Calculated properties

InTaS2 in P-6m2 / DFT (r2SCAN) / avg. Bader charge (In): 0.37 e / avg. Bader charge (Ta): 1.71 e / avg. Bader charge (S): -1.04 e